compound  symmetry  system  method  density of states within about 0.2 eV of the Fermi energy [states/eV per atom]
Ti$_{2}$LiSb$_{3}$  #115  using the Ti$_{2}$ZnSb$_{3}$ cell parameters  OFR2  0.675